Calculated properties

* BeCdZn2S4 [R3m, No. 160], -1.5% biaxial strain in the (0001) plane: PBEsol energy relative to the unstrained cell 3.753 meV/atom, mean in-plane stress, positive in tension -2.127 GPa
* Sc2SiSe [P4/mmm]: PET-OMat-S (machine-learned potential) volume 20 Å³/atom
* BeGePAs [Cc, No. 9]: MS-PBEl volume 19 Å³/atom
* Mg2NiO3 [Immm], -1.5% uniaxial strain along [100]: PBE0-1/3 volume 9 Å³/atom
* Al4PAs2Sb [R3m, No. 160], +1% uniaxial strain along [0001]: PBEsol lowest optical phonon at the zone centre (negative if imaginary) 47.68 cm⁻¹, mean lattice thermal conductivity at 300 K 25.14 W/(m K), lattice thermal conductivity across the c axis at 300 K 30.05 W/(m K), mean lattice thermal conductivity at 300 K with a single isotope of each element 25.33 W/(m K)
* CaCu2 [Imma, No. 74], on the lattice of CaAu2: SG4 density of states within about 0.2 eV of the Fermi level 0.406 states/eV per atom
* AgCoS2 [C2/m, No. 12]: SCAN (remark: doubtful: it includes the strain energy of another functional's geometry) formation energy -0.5 eV/atom
* TaNb2Mo5 [I4/mmm, No. 139], -1.5% biaxial strain in the (001) plane: HSE06 density of states within about 0.2 eV of the Fermi level 0.444 states/eV per atom, energy relative to the unstrained cell 12.35 meV/atom, mean in-plane stress, positive in tension -8.191 GPa